Compound	Space group	System	Theory	Remark	Result
Ta adatom on Nb(100)	-	-	r2SCAN+rVV10	-	nearest-neighbor Nb distance at the lowest-energy site 2.61 Å; vertical distance above the outermost atom of the clean surface, at the minimum-energy site 1.56 Å; Bader charge at the lowest-energy site -0.41 e; abs(ms) of the adatom from Hirshfeld partitioning, lowest-energy adsorption site 0.00 Bohr magnetons
Hf(NMe2)4 adsorbed on AlN(10-10), with one OH on each top Al and one H on each top N	-	coverage 1.08 per nm², reacted: split into HfC6H18N3 (on O) and C2H7N (with H from the surface, unbound), 1 Hf-N bond opened	RPBE-D3//r2SCAN+rVV10	not checked against measurements; the surface is metastable, as it has a lower form; other products may be lower	reactive adsorption energy E_ads vs. gas-phase adsorbate (more negative = stronger binding) -2.22 eV
Y/W co-substituted Pca2₁ HfO2 (Y on 12.5% of cation sites, W on 6.25% of cation sites)	-	stress-free, single Hf26Y4W2O64 special quasirandom structure, collective polarization reversal through the nonpolar tetragonal intermediate	GGA-PBEsol	not checked against measurements; probably an upper bound	energy barrier to polarisation reversal, ΔEb 36.3 meV per formula unit
amorphous In-Ga oxide (In:Ga = 1:1)	-	Ga atom (bonded to 3 O and 1 H; to 4 O without the defect; 1.76 Å from the defect) at an O vacancy holding one H (charge +1; as H on metal; the missing O was bonded to 1 In and 2 Ga; nearest metals Ga at 1.9 Å, Ga at 1.9 Å, In at 2.4 Å, In at 3.4 Å and Ga at 3.5 Å)	r²SCAN	not checked against measurements; a learned potential made the glass; without the cell's charged background, about 0.2 eV higher per unit of positive charge; with the core hole its sign may differ	Ga 1s binding energy shift in the initial-state approximation, relative to the Ga mean in the pristine film 0.95 eV; change in the atom's initial-state Ga 1s binding energy on introducing the defect 0.82 eV
amorphous InGaZnO_x (In/Ga/Zn molar ratio 5/1/6)	-	In atom (bonded to 6 O; 3.86 Å from the defect) at an O vacancy holding one H (charge -1; as H on metal; the missing O was bonded to 4 Zn; nearest metals Zn at 1.8 Å, Zn at 1.9 Å, Zn at 2.1 Å, Zn at 2.1 Å and Ga at 3.5 Å)	r²SCAN	such values missed their lab check, which had only other elements; a learned potential made the glass; it may ionize in a larger cell; metals trap two of the electrons, and in HSE06 such forms are almost never as stable as charge +1	C_Q(¹¹⁵In) 162 MHz; quadrupolar asymmetry 0.69
Pt	Fm-3m	Br trapped at a vacancy, Br in 12-fold Pt coordination	r²SCAN	not checked against measurements; run without spin, though r2SCAN would give the crystal moments; the small cell strains the interstitial, raising its energy	binding energy of interstitial bromine to the vacancy excluding ZPE (positive for attraction) 4.47 eV; vacancy trapping energy of interstitial bromine with zero-point correction (positive when trapping is favorable) 4.50 eV
Zn_Si near the a-SiO2/a-InGaZnO4 interface	-	layer: amorphous SiO2, distance from interface 2: 5.7 Å, bonded atoms: 4 O	HSE	one site in one model; a metastable level; involves a charge at which the stack's own anions bond to each other; this method missed its lab check	(0/-1) charge transition level above the VBM of amorphous InGaZnO4 2.05 eV; thermodynamic transition level (0/-1), energy below the conduction band minimum of amorphous InGaZnO4 0.57 eV; (0/-1) charge transition level above the VBM of amorphous SiO2 2.84 eV; thermodynamic transition level (0/-1), energy below the conduction band minimum of amorphous SiO2 4.64 eV
1L WS2 covered by amorphous HfO2	-	O atom (bonded to 1 H at 0.96 Å and 2 Hf at 2.09 to 2.26 Å; bonded to the added H; 1.3 Å into the amorphous HfO2 from the interface) at interstitial H (charge +1; 0.5 Å into the amorphous HfO2 from the interface) in a stack	HSE06 on HSE06+D3(BJ) geometries	one small model of the interface	IAO atomic charge of oxygen in the electronic ground state -0.77 e
solid Dy(thd)3(bipy)	-	crystalline molecular solid, P-1 symmetry, primitive-cell Z = 2	rev-vdW-DF2	this method missed its lab check on differences between like compounds; probably too high, as the crystal has no thermal expansion or disorder	solid-to-vapor entropy change at 1 bar and 298 K 344 J/(mol K)
vacuum-separated HfO2 (001) slab containing 6 cation planes and constructed from the non-centrosymmetric orthorhombic structure (space group Pca2_1)	-	polar axis c, 1×2 cell, with 2 × (OH⁻ added on the positive face and H⁺ added on the negative face), doped with 1 Y for Hf and 1 interstitial H per 52 Å² cell, dopants in the middle layers	r2SCAN on r2SCAN+rVV10 geometries	not checked against measurements; includes a rearrangement of a face; sensitive to the arrangement of H; its sign can depend on which middle layer the dopants took	change in vacuum-level offset upon doping (positive-polarization face minus negative-polarization face) -1.52 eV
(2×1)-reconstructed Si(100) carrying one Cl on every dimer atom	-	etch step (*Si)2(*SiCl)SiCl + Cl(g) → (*Si)(*SiCl)SiCl2 + *Si• (Cl• breaking the Si-Si back bond; biaxially strained by +2%), 1.23 nm² surface cell	r2SCAN+rVV10	the saddle may be that of another motion	Si-Cl separation at the saddle point (bond formed in the reaction) 3.74 Å; r‡(Si-Si), bond cleaved in the reaction 2.38 Å; lower bound on the imaginary frequency of the transition state 33 1/cm
antisite ruthenium on the aluminum sublattice of RuAl at 2.1 Å depth from the Al/Ru-terminated (110) surface	-	-	r2SCAN+rVV10 on rescaled rev-vdW-DF2 geometries	the same calculation in rev-vdW-DF2 missed its lab check on pure metals; the slab may have a lower magnetic state; magnetic, but relaxed without spin	substitutional formation energy E_form (Ru supplied by solid ruthenium, Al removed to solid aluminum) 2.37 eV